Simulation summary

## Nb5W (space group C2/m)
DFT-r2SCAN results
mean bond length at the Nb site for 8-fold coordination: 2.845 angstrom